Computed values

Formula, Space group, System, Theory, Lowest zone-center optical phonon frequency (negative if imaginary) [1/cm], Average high-frequency dielectric constant, Directionally averaged long-wavelength refractive index
trigonal CsTiO₆Br, P312, same cell size and shape as CsTiO₆I, DFT (r2SCAN), 52.36, 3.728, 1.931